Simulation summary

Calculations on N2H4* dissociation to NH2NH* + H* on NH/Ru(0001) with 5.9 NH species/nm² (surface cell area 1.02 nm²) with rev-vdW-DF2 (remark: not checked against measurements) yield a ΔE_rxn (species adsorbed separately) of -0.59 eV.
With rev-vdW-DF2, we obtain for Si(CH3)3(ads) → Si(CH3)2(ads) + CH3(ads) on Mo(110) (remark: not checked against measurements) a ΔE_rxn (species adsorbed separately) of -0.39 eV.